Simulation summary

single Si adatom on the Pd(111) surface by transition-state theory on r2SCAN+rVV10 with PBEsol's prefactor (remark: this method missed its lab check on barriers; the slab's magnetism may be an artefact) => rate per path of hopping in the easiest direction (25 °C) 2.6e+08 s⁻¹, rate per path of hopping in the easiest direction (100 °C) 1.9e+09 s⁻¹, rate per path of hopping in the easiest direction (250 °C) 1.8e+10 s⁻¹, rate per path of hopping in the easiest direction (400 °C) 6.5e+10 s⁻¹